## tetragonal Cu3AsTe4 (I-42m), neutral C interstitial (C(i)), pure-element reservoirs, 32-atom supercell
HSE06 hybrid DFT results
remark: doubtful: it includes the strain energy of another functional's geometry
formation energy: 3.5 eV

## tetragonal Zn4Mg4Ba3 (I-42m), neutral Zn vacancy (V(Zn)), pure-element reservoirs, 33-atom supercell
PET-OMat-S (machine-learned potential) results
formation energy: 0.6 eV

## Mg2Cd3S3Te2 (Cm), neutral S vacancy (site 1 of 3), 30-atom cell, from the pure elements
DFT-LDA results
remark: doubtful: it includes the strain energy of another functional's geometry
formation energy: 4.5 eV

## tetragonal WU2 (I4/mmm), neutral U vacancy (V(U)), W-rich limit, 27-atom supercell
PET-OMat-S (machine-learned potential) results
formation energy: 2.2 eV

## orthorhombic Al5GaP3Sb3 (Pmm2), neutral antisite P on the Al sublattice (P(Al)) (next to 4 P), pure-element reservoirs, 24-atom supercell
DFT (PBEsol) results
formation energy: 2.6 eV

## rhombohedral TaSr3NaO6 (R-3c), neutral Sr vacancy (V(Sr)), pure-element reservoirs, 44-atom supercell
r2SCAN+D3(BJ)-ATM results
formation energy: 9.5 eV

## orthorhombic ordered Cu2Te0.5Se2.5 (Pmmn), neutral Te vacancy (V(Te)), pure-element reservoirs, 40-atom supercell
r2SCAN meta-GGA results
formation energy: 0.4 eV

## Cd2HgSeTe2 (P3m1), neutral Hg vacancy (site 1 of 2), 36-atom cell, from the pure elements
DFT-LDA results
remark: doubtful: it includes the strain energy of another functional's geometry
formation energy: 2.1 eV

## tetragonal Cu2LaMg6 (P4/mmm), neutral antisite Mg on the La sublattice (Mg(La)), pure-element reservoirs, 72-atom supercell
r2SCAN+D3(BJ)-ATM results
formation energy: 1.5 eV

## cubic Ta4LaO12 (Im-3m), neutral O vacancy (V(O)), pure-element reservoirs, 34-atom supercell
DFT (PBEsol) results
formation energy: 0.6 eV

## rhombohedral Pd4W (R-3m), neutral C interstitial (C(i)), pure-element reservoirs, 35-atom supercell
PET-OMAD-S (machine-learned potential) results
formation energy: 1.1 eV

## ordered Sn0.5Ge0.5Se, neutral Ge vacancy (V(Ge)) (site 1 of 2) in a sheet, pure-element reservoirs, 32-atom supercell
r2SCAN meta-GGA results
remark: doubtful: it includes the strain energy of another functional's geometry
formation energy: 0.8 eV

## AgSO4 (P-1), neutral O vacancy (site 2 of 4), 36-atom cell, from the pure elements
r2SCAN meta-GGA results
formation energy: 1.9 eV

## cubic AuCaBa3 (Pm-3m), neutral Ca vacancy (V(Ca)), pure-element reservoirs, 35-atom supercell
HSE06 hybrid DFT results
remark: doubtful: it includes the strain energy of another functional's geometry
formation energy: 0.4 eV

## cubic AlWNbTi (F-43m), neutral antisite W on the Nb sublattice (W(Nb)), pure-element reservoirs, 32-atom supercell
HSE06 hybrid DFT results
remark: doubtful: it includes the strain energy of another functional's geometry
formation energy: 0.7 eV

## Cd7ZnS7Te (R3m), neutral S interstitial, 48-atom cell, from the pure elements
PBEsol+D3 results
remark: doubtful: it includes the strain energy of another functional's geometry
formation energy: 0.1 eV

## tetragonal SnMnSr (P4/nmm), neutral Sn interstitial (Sn(i)), pure-element reservoirs, 24-atom supercell
SevenNet-l3i5 (machine-learned potential) results
formation energy: 0.9 eV

## Zn8Se3Te5 (Cm), neutral Se-on-Te antisite (site 3 of 5), 32-atom cell, from the pure elements
AM05 results
remark: doubtful: it includes the strain energy of another functional's geometry
formation energy: -0.5 eV

## tetragonal Au5Ta (P4/mmm), neutral Au vacancy (V(Au)) (site 3 of 3), Au-rich limit, 24-atom supercell
HSE06 hybrid DFT results
remark: doubtful: it includes the strain energy of another functional's geometry
formation energy: 1.9 eV

## Co7Ge (Pmm2), neutral Co-on-Ge antisite, 32-atom cell, Ge-rich
SOGGA results
remark: doubtful: it includes the strain energy of another functional's geometry
formation energy: 0.7 eV

## orthorhombic Ni3Ta4 (Cmmm), neutral antisite Ni on the Ta sublattice (Ni(Ta)) (14-fold site), Ni-rich limit, 28-atom supercell
PET-OMat-S (machine-learned potential) results
formation energy: -0.2 eV

## orthorhombic SnAu2Ca5 (Fmmm), neutral antisite Sn on the Ca sublattice (Sn(Ca)) (site 1 of 3), pure-element reservoirs, 32-atom supercell
r2SCAN meta-GGA results
formation energy: 0.0 eV

## trigonal AlIn2As3 (P-3m1), neutral O interstitial (O(i)), pure-element reservoirs, 24-atom supercell
DFT-LDA results
remark: doubtful: it includes the strain energy of another functional's geometry
formation energy: -2.5 eV

## trigonal RhZrAs (P31m), neutral antisite Rh on the Zr sublattice (Rh(Zr)), pure-element reservoirs, 27-atom supercell
DFT (PBEsol) results
formation energy: 2.6 eV